crystal, space group, case, method, remark, result
4H-SiC, P63mc, "Mg on Si's site next to Mg on Si's site, on the hexagonal site of Si and the quasi-cubic site of Si, net spin 3 μB at charge -1 and 2 μB at charge -2, in a metastable form at charge -2", HSE06 hybrid DFT, the spin is unsure; the pair isn't bound at some charges; such values missed their lab check, "relaxation energy (charge -1, from the geometry of charge -2) 0.33 eV; Huang Rhys factor (charge -1, from the geometry of charge -2) 4.7; effective phonon energy (charge -1, along the -1/-2 configuration coordinate) 60 meV; relaxation energy (charge -2, from the geometry of charge -1) 0.39 eV; Huang Rhys factor (charge -2, from the geometry of charge -1) 5.2; effective phonon energy (charge -2, along the -1/-2 configuration coordinate) 68 meV"
amorphous In-Zn oxide (In:Zn = 1:2), -, "O atom (bonded to 1 In and 3 Zn; 2.99 Å from the defect) at an O vacancy holding two H (charge 0; as two H on metals; the missing O was bonded to 2 In and 1 Zn; nearest metals Zn at 1.8 Å, In at 1.9 Å, In at 2.4 Å, In at 3.1 Å and Zn at 3.6 Å)", r2SCAN meta-GGA, not checked against measurements; a learned potential made the glass; with the core hole its sign may differ, initial-state O 1s binding-energy shift (relative to its element's mean in the defect-free film) 0.41 eV; initial-state O 1s binding-energy shift (relative to the same atom without the defect) 0.13 eV
germanium (100) surface in the 2×1 reconstruction with one iodine atom at each end of every dimer, -, "etch step (*Ge)2(*GeI)GeI + HCl(g) → (*Ge)2GeICl + *GeHI (HCl breaking the Ge-Ge dimer bond), 1.28 nm² cell", r²SCAN+rVV10, not checked against measurements, adsorption energy before reaction (negative if bound) -0.21 eV; reaction energy (from the separated reactants to the product) 1.04 eV
the transition state for diffusion of H into the Ni/Si-terminated NiSi(010) surface, -, "axes b < a < c, the most weakly bound atom of an adsorbed layer of 10.4 H atoms/nm² (6 per cell), with the others left on the surface, between its most stable site up to 2.15 Å deep and that 2.15 to 4.3 Å deep", rev-vdW-DF2, -, height of H above the clean surface's top atoms -2.46 Å; distance from H to the nearest Ni 1.55 Å; distance from H to the nearest Si 1.92 Å; distance from H to the nearest other H of the layer 4.46 Å; Bader charge of H -0.29 e